Calculated properties

SrCu2BS4 (I-42m) by r2SCAN → inverse volume compressibility 72.9 GPa
Ti4Mo3 (C2/m) by r2SCAN → inverse volume compressibility 166 GPa
Si19Te8 (R3c) by r2SCAN → inverse volume compressibility 73.6 GPa
stannous hydrogen phosphate (P2_1/c) by r2SCAN+rVV10 → inverse volume compressibility 29.5 GPa
La4GaN2 (Cmcm) by r2SCAN → inverse volume compressibility 66.4 GPa
Sr2CuGa3 (Fmmm) by r2SCAN → inverse volume compressibility 44.1 GPa
GeAs2Te4 (Pnma) by r2SCAN+rVV10 → inverse volume compressibility 24.6 GPa
Ba4HfN4 (P-1) by r2SCAN → inverse volume compressibility 55.2 GPa
Zr4Cu3Au (Pmm2) by r2SCAN → inverse volume compressibility 126 GPa
La3Cu2In4 (C2/m) by r2SCAN → inverse volume compressibility 58.5 GPa
Ba6Ca2RuIr3O18 (Cm) by r2SCAN → inverse volume compressibility 98.0 GPa
Ba2ScTaS6 (P21/c) by r2SCAN → inverse volume compressibility 75.6 GPa
ordered SnTe0.8S0.2 (R3m) by r2SCAN+rVV10 → inverse volume compressibility 34.8 GPa
barium metatantalate (Pbam) by r2SCAN → inverse volume compressibility 125 GPa
ZnGaAlTeSe3 (P1) by r2SCAN+rVV10 → inverse volume compressibility 43.9 GPa
AuAl5S8 (F-43m) by r2SCAN → inverse volume compressibility 96.5 GPa
CeAg3F7 (Cm) by r2SCAN → inverse volume compressibility 34.8 GPa
BaLaCuSe3 (Pnma) by r2SCAN+rVV10 → inverse volume compressibility 44.8 GPa
La4NiSi3 (Pmm2) by r2SCAN → inverse volume compressibility 53.4 GPa
spinel HgAl2S4 by r2SCAN → inverse volume compressibility 88.1 GPa
Th(NO3)2(OH)2·2H2O (C2/c) by r2SCAN+rVV10 → inverse volume compressibility 38.5 GPa
SrY2Si3O10 (P-1) by r2SCAN → inverse volume compressibility 95.6 GPa
La4CuSi3 (Pmm2) by r2SCAN → inverse volume compressibility 58.5 GPa
Y2ScMg6 (P6/mmm) by r2SCAN → inverse volume compressibility 41.1 GPa